Computed values

SevenNet-l3i5 (machine-learned potential) gives hexagonal TaNiSi [P-62m, hexagonal] an average volume per atom of 13.6 A^3/atom.

HSEsol predicts that neutral H at an interstitial site in tetragonal ThRuSi3 [I4mm, tetragonal] (25-atom cell) has a DOS within ~0.4 eV of EF of 0.278 states/eV per atom.

GGA-PBEsol gives a (110) slab of tetragonal Ti4IrCo [P4/mmm, tetragonal] (8.5 Å film) a surface energy per unit area of 2.28 J m⁻².

r²SCAN gives the (110) surface of Sc2NbZn [P4/mmm] (6.5 Å film) a surface energy per unit area of 1.32 J m⁻².

HSE06+D3 gives triclinic BTeS [P-1, triclinic] an average volume per atom of 27.8 A^3/atom.

r²SCAN predicts that Co on the Au site in tetragonal Ba2AuInO4 [P4/mmm, tetragonal] (1 in 4) has a total spin magnetic moment of the cell of 2 Bohr magnetons and a maximum site-projected spin moment of 1.803 Bohr magnetons.

GGA-PBEsol gives monoclinic Ga4Al2AsSb5 [C2, monoclinic] (remark: without LO-TO splitting) a highest optical phonon frequency at Γ of 330 cm⁻¹.

WC gives a (111) slab of cubic RhPt3 [Pm-3m, cubic] (9.0 Å film) (remark: doubtful: it includes the strain energy of another functional's geometry) a surface energy per unit area of 1.97 J m⁻².

HSE gives a neutral Al monovacancy (site 2 of 4) in orthorhombic Ga2Al4P3As3 [Pmm2, orthorhombic] (24-atom cell) a computed largest eigenvalue gap in the neighborhood of the Fermi level of 1.517 eV and a computed highest occupied to lowest unoccupied eigenvalue gap of 0.000 eV.

r²SCAN predicts that a (001) slab of tetragonal MoIr2 [I41/amd, tetragonal] (5.8 Å film) has an average nearest-neighbor distance ⟨dNN⟩ of 2.695 Å, a distance between the top and bottom atomic planes of the slab of 3.887 Å and a shortest interatomic distance of 2.670 Å.

r²SCAN predicts that a neutral B vacancy (site 2 of 6) in B8N3P4As [Pmm2] (64-atom cell) (remark: doubtful: the result may have an error that comes from the set-up or the analysis) has a mean outward relaxation of the nearest neighbours around the defect of 0.263 Å.

GGA-PBEsol gives monoclinic OsRuRh8 [P2/m, monoclinic] an aggregate compressional wave velocity VP of 6.411 km s⁻¹, a S-wave velocity of the polycrystalline material of 3.701 km s⁻¹ and a Debye temperature derived from elastic moduli of 513.4 K.

PBEsol+DMFT predicts that a (100) slab of tetragonal ZrFe4Si2 [P42/mnm, tetragonal] (3.4 Å film) has a maximum long-time d-shell magnetic moment in the paramagnetic phase of 2.277 Bohr magnetons and a largest instantaneous d-electron local moment of 2.601 Bohr magnetons.

r²SCAN gives tetragonal Cs2MgI4 [I4/mmm, tetragonal] an electron band mass of 0.47 m_0.

HSE predicts that the (100) surface of MgSeO4 [I-4] (10.8 Å film) has an IP of 9.78 eV.

GGA-PBEsol predicts that Nb on the Al site in B2 RuAl (1 in 16) has a DOS within ~0.4 eV of EF of 0.732 states/eV per atom.